Simulation summary

* AgCuAl2Te4 in #121, H_{i}: r²SCAN+rVV10 with HSE06 band edges (+1/-1) CTL above the VBM 0.43 eV, (+1/-1) CTL below the CBM 1.06 eV